Q: What does MACE-MPA-0 (machine-learned potential) give for Ba2HfO4 (I4/mmm) (+0.5% biaxial strain in the (110) plane)?
A: The cell volume per atom is 17.3 Å³/atom.